Task: estimate the DFT-HSE06 result for a (110) slab of Ag2CdSiS2Se2 (Fmm2, #42) (11.3 Å thick layer).
Answer: mean distance to the closest neighbouring atom 2.300 Å, slab thickness between the outermost nuclei 12.10 Å and shortest interatomic distance d_min 2.074 Å

Task: estimate the DFT-PBEsol result for a (100) film of Pd2ZnIn2 (about 10 Å thick (on the ordered crystal's own axes), with Sn for the outermost In).
Answer: mean distance to the closest neighbouring atom 2.638 Å, height difference Δz between the highest and lowest atoms 9.167 Å and distance from a substituted site to the nearest host atom in the film 2.855 Å

Task: estimate the DFT-PBEsol result for the (110) surface of In5As2Sb3 (C2/m) (7.8 Å film) (remark: doubtful: the cells may differ in a second way, such as a distortion that only some of them made, so their differences needn't come from the stated change).
Answer: mean distance to the closest neighbouring atom 2.757 Å

Task: estimate the DFT-r2SCAN result for a (11-20) slab of Zr2AlN (R-3m, #166) (8.0 Å thick layer).
Answer: mean distance to the closest neighbouring atom 2.361 Å, slab thickness between the outermost nuclei 6.405 Å and shortest interatomic distance d_min 2.118 Å

Q: What does DFT-r2SCAN give for the (100) surface of CeS2 (P4/nmm) (12.0 Å film)?
A: The mean distance to the closest neighbouring atom is 2.733 Å, the slab thickness between the outermost nuclei is 12.86 Å and the shortest interatomic distance d_min is 2.586 Å.

Q: What does DFT-r2SCAN give for a (11-20) slab of Ta2NbCN2 (P3m1, #156) (8.9 Å thick layer)?
A: The mean distance to the closest neighbouring atom is 2.133 Å, the slab thickness between the outermost nuclei is 7.312 Å and the shortest interatomic distance d_min is 2.001 Å.

Q: What does r²SCAN+D3(BJ) give for a sheet of W2Mo3S5Se5 (Cm) (1 layer)?
A: The mean distance to the closest neighbouring atom is 2.440 Å, the height difference Δz between the highest and lowest atoms is 3.577 Å, the a is 3.237 Å and the length of lattice vector b is 27.98 Å.

Q: What does DFT-r2SCAN give for a (100) slab of V7Rh (I4/mmm, #139) (10.4 Å thick layer)?
A: The mean distance to the closest neighbouring atom is 2.499 Å, the slab thickness between the outermost nuclei is 8.396 Å and the shortest interatomic distance d_min is 2.427 Å.